DFT results

| Crystal | Symmetry | Method | Relative mass increase Δm/m0 for the first Ni uptake step [%] |
|---|---|---|---|
| Al2Ti5N3 | R-3m | r2SCAN meta-GGA | 10.5 |